Calculated properties

triclinic Zn$_3$P$_2$O$_8$ in No. 2, -2.25% axial strain along [010] at fixed cross-section | r2SCAN meta-GGA | m$_h$* (harmonic average over directions) 1.688 m_0 | elastic strain energy 2.441 meV atom⁻¹ | uniaxial tensile stress (negative in compression) -3.161 GPa
rhombohedral Cd$_4$HgS$_5$ in No. 166 | vdW-DF | density of electronic states g(E) within roughly 0.2 eV on either side of the Fermi level 0.209 states/eV per atom